BLYP run on WSnS4, Cr_Sn in a sheet, 1/6 substitution (remark: doubtful) finished: DOS near E_F (about ±0.4 eV) = 0.357 states/eV per atom